DFT results

Formula, Symmetry, System, Functional, Volume in RPBE [Å³ per atom], Formation energy in RPBE [eV per atom]
Heusler YPd₂Sb, -, compare: mixture, RPBE, 20.38, -0.836
BaScCu₈, R3m, compare: mixture, RPBE, 19.02, -0.050